DFT results

compound  symmetry  case  theory  remark  result  expt.
orthorhombic TaSi  Cmcm  -  r²SCAN  -  density of states within about 0.2 eV of the Fermi energy 0.477 states/eV per atom; average electron speed at the Fermi level 5.877 10⁵ m/s  -
cubic K2TiRuC6  Fm-3m  -  r2SCAN+D3(BJ)-ATM  -  density of states within about 0.2 eV of the Fermi energy 0.457 states/eV per atom  -
cubic ZrAgCuSn  F-43m  keeping the ZrRhCuSn lattice  rMS-RPBEl  -  density of states within about 0.2 eV of the Fermi energy 0.421 states/eV per atom; average electron speed at the Fermi level 4.890 10⁵ m/s  -
MgTi  Cmme  -  LDA  -  density of states within about 0.2 eV of the Fermi energy 0.574 states/eV per atom; average electron speed at the Fermi level 3.202 10⁵ m/s  -
hexagonal SrZnGa  P63/mmc  -  AM05  -  density of states within about 0.2 eV of the Fermi energy 0.692 states/eV per atom  -
trigonal dihafnium nitride  P-3m1  -  TM  -  density of states within about 0.2 eV of the Fermi energy 0.775 states/eV per atom; average electron speed at the Fermi level 3.122 10⁵ m/s  -
rhombohedral AuInSn  R-3m  -  HSE  -  density of states within about 0.2 eV of the Fermi energy 0.312 states/eV per atom  -
MnIr8  I4/mmm  -  HSEsol  -  density of states within about 0.2 eV of the Fermi energy 0.535 states/eV per atom; electron spin polarization in an energy window around EF -3.14 %; maximum site-projected spin moment 3.849 Bohr magnetons  -
YZrSb2  R-3m  -  r²SCAN  -  density of states within about 0.2 eV of the Fermi energy 0.528 states/eV per atom; average electron speed at the Fermi level 4.895 10⁵ m/s  -
orthorhombic InB4P5  Imm2  -  r²SCAN  -  density of states within about 0.2 eV of the Fermi energy 0.037 states/eV per atom  -
tetragonal LaRh2B2C  I4/mmm  -  HSE  -  density of states within about 0.2 eV of the Fermi energy 0.242 states/eV per atom  -
tetragonal SnNBr  P4/nmm  -  r²SCAN  doubtful  density of states within about 0.2 eV of the Fermi energy 0.309 states/eV per atom  -
CaY2InS  P4/mmm  -  GGA-PBEsol  -  density of states within about 0.2 eV of the Fermi energy 0.428 states/eV per atom; modulus of rigidity (Hill average) 37.77 GPa; Hill Young's modulus EH 93.67 GPa; elastic stiffness c11 164.8 GPa; elastic stiffness c12 17.57 GPa; elastic stiffness c13 11.71 GPa  -
tetragonal Zn2SeTe  P4/mmm  -  WC  -  density of states within about 0.2 eV of the Fermi energy 0.428 states/eV per atom; average electron speed at the Fermi level 5.295 10⁵ m/s  -
monoclinic Rh3CoGa2  P2/m  -  LDA  -  density of states within about 0.2 eV of the Fermi energy 1.139 states/eV per atom; electron spin polarization in an energy window around EF -69.33 %; maximum site-projected spin moment 1.817 Bohr magnetons  -
tetragonal MgYZn2Pb  I-4m2  -  GGA-PBEsol  -  density of states within about 0.2 eV of the Fermi energy 0.248 states/eV per atom  -
tetragonal ZnSnBi2  I-42d  uniaxial strain ∥ [001]: +0.75%  MS-PBEl  -  density of states within about 0.2 eV of the Fermi energy 0.107 states/eV per atom  -
tetragonal Nb2Al  I4/mmm  keeping the Nb2In lattice  GGA-PBEsol  -  density of states within about 0.2 eV of the Fermi energy 1.080 states/eV per atom; average electron speed at the Fermi level 2.948 10⁵ m/s  -
tetragonal MgSc2ZrO  P4/mmm  -  HSE  -  density of states within about 0.2 eV of the Fermi energy 0.540 states/eV per atom; modulus of rigidity (Hill average) 60.54 GPa; Hill Young's modulus EH 151.6 GPa; elastic stiffness c11 160.2 GPa; elastic stiffness c12 78.44 GPa; elastic stiffness c13 66.86 GPa  -
1T-manganese diselenide  -  (0001) biaxial strain, ε∥ = +2.25%, ε⊥ = 0  LDA  -  density of states within about 0.2 eV of the Fermi energy 0.665 states/eV per atom; average electron speed at the Fermi level 2.242 10⁵ m/s; electron spin polarization in an energy window around EF -44.84 %; maximum site-projected spin moment 2.907 Bohr magnetons  unstrained MnSe2 (pyrite, Pa-3): ordered moment 5 μB (for Mn)
trigonal Sn2Si3C4Ge  P3m1  uniaxial strain ∥ [11-20]: +1%  HSE  -  density of states within about 0.2 eV of the Fermi energy 0.079 states/eV per atom; total energy per atom referenced to zero strain 0.980 meV per atom; stress along the uniaxial loading direction (positive for tension) 1.933 GPa  -
trigonal NbMoS3Se  P3m1  -  r2SCAN+rVV10  -  density of states within about 0.2 eV of the Fermi energy 0.481 states/eV per atom  -
orthorhombic InCu2Bi  Pmmn  -  N12  -  density of states within about 0.2 eV of the Fermi energy 0.358 states/eV per atom  -
rhombohedral Zr2PdN  R3m  -  BLYP  -  density of states within about 0.2 eV of the Fermi energy 0.817 states/eV per atom; average electron speed at the Fermi level 2.504 10⁵ m/s  -
tetragonal Ru2Ga3  I4/mmm  uniaxial strain ∥ [100]: -0.75%  GGA-PBEsol  -  density of states within about 0.2 eV of the Fermi energy 0.415 states/eV per atom; total energy per atom referenced to zero strain 0.564 meV per atom; stress along the uniaxial loading direction (positive for tension) -1.748 GPa  -
tetragonal ZrCu3S4  I-42m  -  HSE  -  density of states within about 0.2 eV of the Fermi energy 0.615 states/eV per atom  -
monoclinic MgHg3RhNi  C2/m  at a pressure of 12 GPa  BLYP  -  density of states within about 0.2 eV of the Fermi energy 0.415 states/eV per atom  -
cubic NbIrCoAl  F-43m  -  GGA-PBEsol  -  density of states within about 0.2 eV of the Fermi energy 0.325 states/eV per atom; average electron speed at the Fermi level 2.179 10⁵ m/s; electron spin polarization in an energy window around EF 75.50 %; modulus of rigidity (Hill average) 82.23 GPa; Hill Young's modulus EH 220.2 GPa; elastic stiffness c11 290.9 GPa  -
orthorhombic Ti3Al5  Pmm2  keeping the Cu3Al5 lattice  HSE  -  density of states within about 0.2 eV of the Fermi energy 0.621 states/eV per atom  -
cubic IrRhZnAl  F-43m  (110) biaxial strain, ε∥ = -2.4%, ε⊥ = 0  GGA-PBEsol  -  density of states within about 0.2 eV of the Fermi energy 0.238 states/eV per atom; average electron speed at the Fermi level 9.380 10⁵ m/s; total energy per atom referenced to zero strain 27.49 meV per atom; half-trace of the in-plane stress tensor (compression negative) -14.84 GPa  -
YTe  P4/nmm  on the lattice of ScTe  GGA-PBEsol  -  density of states within about 0.2 eV of the Fermi energy 0.453 states/eV per atom; average electron speed at the Fermi level 5.868 10⁵ m/s; Drude ħω_p (rms average over x, y and z) 4.273 eV; Drude ħω_p (ab-plane component) 4.840 eV; Drude ħω_p (c-axis component) 2.814 eV; ⟨ρλ⟩ (orientational average) 16.95 10⁻¹⁶ Ω m²  -
tetragonal MoCuNi2  I4/mmm  -  r²SCAN  -  density of states within about 0.2 eV of the Fermi energy 1.101 states/eV per atom; average electron speed at the Fermi level 1.991 10⁵ m/s; Drude ħω_p (rms average over x, y and z) 3.587 eV; Drude ħω_p (ab-plane component) 3.625 eV; ⟨ρλ⟩ (orientational average) 8.989 10⁻¹⁶ Ω m²; basal-plane ρλ 9.136 10⁻¹⁶ Ω m²  -